Computed values

Formula	Case	Functional	Remark	Result
transition state for diffusion of B into the Mo/Si-terminated tetragonal MoSi2(110) surface	boron coverage 1.9 nm⁻², connecting the most favorable sites on the surface and at most 2.15 Å beneath it	rev-vdW-DF2	the highest saddle may be that of a move along the surface; the saddle leads to a state with a displaced host atom	B z-coordinate relative to the top atoms of the clean slab (positive towards vacuum) 1.00 angstrom; r(B–nearest Si) 1.84 angstrom; r(B–nearest Mo) 2.37 angstrom; Bader effective charge of B -1.60 e
H–Si(100)(2×1) with one Si–H bond per dimer atom	C atom (in C5H5; bonded to H and 2 C; one of 4 alike) of the adsorbed product of the step Si-H* + CoCp2 → Si-C5H5* + CoH(C5H5), adsorbate coverage of 0.85 per nm²	r²SCAN on r²SCAN+rVV10 geometries	the product may have lower forms	ground-state partial charge on C from Bader analysis -0.13 e; q_Bader(C) with the core hole (hole charge included) -1.23 e; adsorbate's uptake of Bader electrons in response to core ionisation (overstates the charge transfer) 0.22; spread of the C 1s initial-state shifts across like atoms (highest minus lowest) 0.15 eV